1. SrFeAl9 (P63/mmc, #194), 57Fe Mössbauer spectroscopy: r2SCAN meta-GGA Fe isomer shift relative to α-Fe 0.03 mm/s, ΔEQ(Fe) -0.15 mm/s, electric field gradient (EFG) Vzz at iron nuclei -0.88 ×10²¹ V/m², asymmetry parameter of the electric field gradient at Fe 0.00
2. Zn2CoWO6 (R3, #146): r2SCAN+U number of 3d electrons per zinc atom in filled states 9.9, occupied Zn 3d band center relative to the valence band maximum -4.98 eV, number of 3d electrons per cobalt atom in filled states 7.2, occupied Co 3d band center relative to the valence band maximum -2.46 eV, number of 5d electrons per tungsten atom in filled states 3.0, occupied W 5d band center relative to the valence band maximum -5.08 eV